Simulation summary

In-Ga-O in the amorphous phase (In:Ga at. ratio 3:1), O atom (bonded to 3 In; 3.92 Å from the defect) at interstitial H (charge +1; as a hydroxyl; nearest metals In at 2.4 Å, Ga at 2.7 Å, In at 2.7 Å, In at 2.8 Å and In at 2.9 Å); LAK on r2SCAN geometries (remark: such values missed their lab check; a learned potential made the glass); C_Q(¹⁷O) 3.85 MHz